Calculated properties

Formula  Space group  System  Functional  Remark  Result
ZrVSb  -  thin film exposing the (100) face, ≈8-Å-thick layer, indices in the ordered crystal's lattice basis  HSEsol  -  average DOS within approximately ±0.2 eV of the Fermi level 0.433 states/eV per atom
monoclinic Hf2TaS4Se2  C2/m, No. 12  -  SCAN+rVV10  -  average DOS within approximately ±0.2 eV of the Fermi level 0.327 states/eV per atom
monoclinic NbW4 (110)  C2/m, No. 12  slab thickness = 4.2 Å  SCAN+rVV10  -  average DOS within approximately ±0.2 eV of the Fermi level 0.917 states/eV per atom
tetragonal LaRhGeO (101)  P4/nmm, No. 129  slab thickness = 11.1 Å  DFT-PBEsol  -  average DOS within approximately ±0.2 eV of the Fermi level 0.222 states/eV per atom
tetragonal ordered Ba0.5Sr0.25Ca0.25 (110)  P4mm, No. 99  slab thickness = 13.5 Å  DFT-r2SCAN  -  average DOS within approximately ±0.2 eV of the Fermi level 1.421 states/eV per atom
tetragonal WPt4Cu3 (100)  I4/mmm, No. 139  slab thickness = 9.7 Å  r²SCAN+SOC  -  average DOS within approximately ±0.2 eV of the Fermi level 0.593 states/eV per atom
monoclinic Mg4Co (001)  C2/c, No. 15  slab thickness = 11.7 Å  LDA+SOC  -  average DOS within approximately ±0.2 eV of the Fermi level 0.631 states/eV per atom; maximum local spin moment 0.831 μB; maximum absolute local orbital moment 0.063 μB
orthorhombic Sc2Co2Si  Immm, No. 71  -  DFT-PBEsol  -  average DOS within approximately ±0.2 eV of the Fermi level 0.892 states/eV per atom; shear modulus (VRH average) 44.33 GPa; E_Hill 120.3 GPa; Hill-averaged Poisson ratio 0.358; polycrystalline longitudinal elastic wave velocity v_l 6.125 km/s; transverse sound velocity v_t of the polycrystalline aggregate 2.884 km/s
rhombohedral V4Pt  R-3m, No. 166  -  WC  -  average DOS within approximately ±0.2 eV of the Fermi level 1.053 states/eV per atom
orthorhombic Ag5Al (010)  Cmmm, No. 65  slab thickness = 18.1 Å  DFT (LDA)  doubtful  average DOS within approximately ±0.2 eV of the Fermi level 0.304 states/eV per atom
tetragonal LaRhGa3  I4mm, No. 107  -  DFT-HSE06  -  average DOS within approximately ±0.2 eV of the Fermi level 0.490 states/eV per atom
tetragonal CaMgY2  P4/mmm, No. 123  -  DFT-r2SCAN  -  average DOS within approximately ±0.2 eV of the Fermi level 1.026 states/eV per atom; Fermi-surface average of v_F 1.971 10⁵ m/s
orthorhombic TiTaB3 (001)  Cmcm, No. 63  slab thickness = 6.1 Å  HSE03  -  average DOS within approximately ±0.2 eV of the Fermi level 0.332 states/eV per atom
ScMnGe  P-62m  -  DFT-PBEsol  -  average DOS within approximately ±0.2 eV of the Fermi level 0.525 states/eV per atom; spin polarisation in the vicinity of the Fermi level -22.55 %; maximum local spin moment 2.271 μB
Ti3N  R-3c  -  DFT (LDA)  -  average DOS within approximately ±0.2 eV of the Fermi level 0.818 states/eV per atom
tetragonal ordered W0.4Mo0.6 (110)  I4/mmm, No. 139  slab thickness = 4.4 Å  DFT-PBEsol  -  average DOS within approximately ±0.2 eV of the Fermi level 0.994 states/eV per atom
monoclinic Fe2Pd8Ag (100)  C2/m, No. 12  slab thickness = 19.8 Å  DFT-HSE06  -  average DOS within approximately ±0.2 eV of the Fermi level 0.340 states/eV per atom; spin polarisation in the vicinity of the Fermi level -42.80 %
tetragonal Pt4AgCu5  P4/mmm, No. 123  -  DFT-PBEsol  -  average DOS within approximately ±0.2 eV of the Fermi level 0.702 states/eV per atom; shear modulus (VRH average) 64.06 GPa; E_Hill 173.9 GPa; single-crystal elastic constant C11 315.7 GPa; single-crystal elastic constant C12 137.3 GPa; single-crystal elastic constant C13 181.3 GPa
NbTi2SnS8  C2  sheet, 2 layers  rev-vdW-DF2  -  average DOS within approximately ±0.2 eV of the Fermi level 0.336 states/eV per atom
BaPt2InSn  P21/m  -  r²SCAN+SOC  -  average DOS within approximately ±0.2 eV of the Fermi level 0.555 states/eV per atom
Ga-III  I4/mmm  (110) surface, 18.0 Å film  r²SCAN+rVV10  -  average DOS within approximately ±0.2 eV of the Fermi level 0.366 states/eV per atom
tetragonal Ta8Ru (110)  I4/mmm, No. 139  slab thickness = 6.9 Å  BEEF-vdW  -  average DOS within approximately ±0.2 eV of the Fermi level 1.145 states/eV per atom
orthorhombic FeCo6Ga5 (010)  Cmmm, No. 65  slab thickness = 6.0 Å  DFT-r2SCAN  -  average DOS within approximately ±0.2 eV of the Fermi level 0.691 states/eV per atom; spin polarisation in the vicinity of the Fermi level -50.70 %; maximum local spin moment 2.829 μB
FeCo5  -  (010) film, about 10 Å thick  DFT-HSE06  -  average DOS within approximately ±0.2 eV of the Fermi level 0.339 states/eV per atom; spin polarisation in the vicinity of the Fermi level -59.13 %; maximum local spin moment 3.212 μB
tetragonal YCo2Si2  I4/mmm, No. 139  -  r²SCAN-L  -  average DOS within approximately ±0.2 eV of the Fermi level 0.545 states/eV per atom
TaIr2  -  thin film exposing the (010) face, thickness ≈ 12 Å, Au substituted for the outermost Ir  DFT-HSE06  -  average DOS within approximately ±0.2 eV of the Fermi level 0.320 states/eV per atom
tetragonal PtCu (001)  I41/amd, No. 141  slab thickness = 20.9 Å  DFT-HSE06  -  average DOS within approximately ±0.2 eV of the Fermi level 0.536 states/eV per atom
TiCuB  Cmcm  (001) surface, 7.5 Å film  DFT-HSE06  -  average DOS within approximately ±0.2 eV of the Fermi level 0.401 states/eV per atom
rhombohedral Sr2CuSi (11-20)  R3m, No. 160  slab thickness = 10.4 Å  DFT-r2SCAN  -  average DOS within approximately ±0.2 eV of the Fermi level 0.628 states/eV per atom
tetragonal Mg3Y2Sc  P4/mmm, No. 123  -  mTASK  -  average DOS within approximately ±0.2 eV of the Fermi level 0.849 states/eV per atom
Hf3Pd2NiGaAl2  Amm2  (010) surface, 6.1 Å film  mBEEF  -  average DOS within approximately ±0.2 eV of the Fermi level 0.829 states/eV per atom
FeCo8  I4/mmm  -  DFT-r2SCAN  -  average DOS within approximately ±0.2 eV of the Fermi level 0.681 states/eV per atom; spin polarisation in the vicinity of the Fermi level -64.07 %; maximum local spin moment 2.823 μB